Calculations on ordered Ba<sub>0.5</sub>Sr<sub>0.5</sub>F<sub>2</sub> (P4/mmm) with PET-MAD-S 1.6 (machine-learned potential) (remark: without LO-TO splitting) yield a maximum zone-center phonon frequency (no LO-TO splitting) of 339 cm⁻¹.